{"compound": "PbGe5", "space_group": "C2/m", "system": "+1.5% uniaxial strain along [100]", "method": "LAK", "density of electronic states g(E) within roughly 0.4 eV on either side of the Fermi level [states/eV per atom]": 0.161}
{"compound": "tantalum diboride", "space_group": "No. 194", "method": "r2SCAN+rVV10", "remark": "doubtful", "density of electronic states g(E) within roughly 0.4 eV on either side of the Fermi level [states/eV per atom]": 0.086}